Calculated properties

Calculations on Ga3Al2BAs6 (space group P3m1) (+0.8% biaxial strain in the (0001) plane) with HSE06 yield a V/N of 21.7 Å³/atom. Calculations on NbW2Au3 (space group P4/mmm) with PET-OMat-S (machine-learned potential) yield a Voigt–Reuss–Hill shear modulus of 62.52 GPa, a Hill-averaged Young's modulus of 170.3 GPa, a second-order elastic constant C11 of 285.3 GPa, a second-order elastic constant C12 of 137.3 GPa, a second-order elastic constant C13 of 187.1 GPa and a second-order elastic constant C33 of 255.9 GPa.